Computed values

| formula | space group | system | functional | remark | result |
|---|---|---|---|---|---|
| hydroxylated α-Al2O3(0001) (15.3 bridging OH/nm²) | - | C atom (in C4FeO4; bonded to O and Fe; C-O 1.15 Å, C-Fe 1.75 Å; one of 2 alike) of the adsorbed product of the step Fe(CO)5 → Fe(CO)4* + CO, coverage 0.73 per nm² | r²SCAN on r²SCAN+rVV10 geometries | the product may have lower forms | Bader charge of C (ground state) 0.88 e |
| zirconium silicate | I41/amd | Y on the Zr site next to P on the Si site, in its lowest form at each charge | DD-r²SCAN | the pair may not be bound; not checked against measurements | lowest principal value of the elastic dipole (positive if it expands the crystal) (charge -2, Fermi level at the valence band top) 16.9 eV; middle principal value of the elastic dipole (positive if it expands the crystal) (charge -2, Fermi level at the valence band top) 18.8 eV; highest principal value of the elastic dipole (positive if it expands the crystal) (charge -2, Fermi level at the valence band top) 28.7 eV |